{"compound": "BeZnSi2P4", "space_group": "I-4", "system": "small hole polaron", "method": "r2SCAN", "remark": "no self-trapped carrier was found", "EST [eV]": 0.00}
{"compound": "Mg4TiN4", "space_group": "P-1", "system": "self-trapped hole", "method": "r2SCAN", "EST [eV]": 0.30, "Et − Ev [eV]": 0.89, "distortion energy E_dist [eV]": 0.59}
{"compound": "Ba2ZnSi2O7", "space_group": "C2/c", "system": "self-trapped electron", "method": "r2SCAN", "remark": "no self-trapped carrier was found", "EST [eV]": 0.00}
{"compound": "MgGeTe2", "space_group": "R-3m", "system": "self-trapped electron", "method": "r2SCAN+rVV10", "remark": "no self-trapped carrier was found", "EST [eV]": 0.00}
{"compound": "CsTaB2O6", "space_group": "Pmn21", "system": "electron self-trapping", "method": "r2SCAN", "EST [eV]": 0.13, "energy level below the conduction band minimum [eV]": 0.93, "distortion energy E_dist [eV]": 0.80, "barrier height for site-to-site hopping [eV]": 0.04}
{"compound": "tetradymite Bi2Te2S", "system": "electron self-trapping", "method": "r2SCAN+rVV10", "remark": "no self-trapped carrier was found", "EST [eV]": 0.00}
{"compound": "Bi2O2(SeO4)", "space_group": "Ccce", "system": "self-trapped electron", "method": "r2SCAN", "EST [eV]": 0.52, "energy level below the conduction band minimum [eV]": 2.28, "distortion energy E_dist [eV]": 1.76}
{"compound": "La2MgZnTe5", "space_group": "Cmc21", "system": "electron self-trapping", "method": "r2SCAN+rVV10", "remark": "no self-trapped carrier was found", "EST [eV]": 0.00}
{"compound": "CuInHfS4", "space_group": "Imma", "system": "self-trapped electron", "method": "r2SCAN", "remark": "no self-trapped carrier was found", "EST [eV]": 0.00}
{"compound": "orthorhombic antiperovskite Ca3SiO", "space_group": "Pnma", "system": "electron self-trapping", "method": "r2SCAN", "remark": "no self-trapped carrier was found", "EST [eV]": 0.00}
{"compound": "NbRuSb half-Heusler", "system": "electron self-trapping", "method": "r2SCAN", "remark": "no self-trapped carrier was found", "EST [eV]": 0.00}
{"compound": "orthorhombic CaTiO3", "space_group": "Pnma", "system": "electron self-trapping", "method": "r2SCAN", "remark": "By its imaginary polar vibration the perfect crystal would distort at 0 K, and these numbers are for the undistorted form; no self-trapped carrier was found", "EST [eV]": 0.00}
{"compound": "SrHg2O2Cl2", "space_group": "P21/c", "system": "electron self-trapping", "method": "r2SCAN", "remark": "no self-trapped carrier was found", "EST [eV]": 0.00}
{"compound": "Cd2GeSiAs4", "space_group": "I-4", "system": "self-trapped electron", "method": "r2SCAN+rVV10", "remark": "no self-trapped carrier was found", "EST [eV]": 0.00}
{"compound": "Ag7TaS6", "space_group": "Pc", "system": "electron self-trapping", "method": "r2SCAN", "remark": "no self-trapped carrier was found", "EST [eV]": 0.00}
{"compound": "AgBi2InS5", "space_group": "Cmc21", "system": "self-trapped hole", "method": "r2SCAN", "remark": "no self-trapped carrier was found", "EST [eV]": 0.00}